DFT results

Task: estimate the PET-OMAD-S (machine-learned potential) result for cubic Au1 In2 Pd1 (Fm-3m, #225).
Answer: lowest Γ-point phonon frequency excluding acoustic modes (imaginary reported as negative) 60.81 cm^-1

Task: estimate the HSE06 result for monoclinic C3 Nb2 W1 (Cm, #8).
Answer: ΔH<sub>f</sub> -0.20 eV per atom

Q: What does vdW-DF-C09 give for monoclinic Ag1 Br1 Cl1 (P2<sub>1</sub>/m, #11) (+2% uniaxial strain along [010])?
A: The density of states N(E) averaged over approximately E<sub>F</sub> ± 0.2 eV is 0.814 states/eV per atom, the strain energy E<sub>s</sub> is 1.431 meV atom⁻¹ and the applied uniaxial stress (σ > 0 for tension) is 0.713 GPa.

Q: What does HSE06+D3(BJ) give for Mg6TeS5 (Cm)?
A: The average volume per atom is 23.6 Å^3/atom.

Q: What does GLLB-SC give for tetragonal ordered Sn<sub>0.5</sub>Si<sub>0.5</sub>S<sub>2</sub> (I-4, #82) (remark: doubtful)?
A: The CBM effective mass is 0.55 m_e.

Q: What does r2SCAN give for In2Ga2NP2As (Pmm2)?
A: The mean nearest-neighbor distance d<sub>NN</sub>(Ga) is 2.258 Å.

Task: estimate the PBEsol result for KMgPCl6 (P312).
Answer: lowest Γ-point phonon frequency excluding acoustic modes (imaginary reported as negative) 55.01 cm^-1, mean electronic dielectric constant ε<sub>∞</sub> 3.266, mean long-wavelength refractive index 1.807 and double refraction (n<sub>e</sub> − n<sub>o</sub>) -0.185

Task: estimate the PBEsol result for orthorhombic Cd1 Cu2 S2 Se2 Si1 (Fmm2, #42) (at 0.5 GPa).
Answer: lowest Γ-point phonon frequency excluding acoustic modes (imaginary reported as negative) 47.25 cm^-1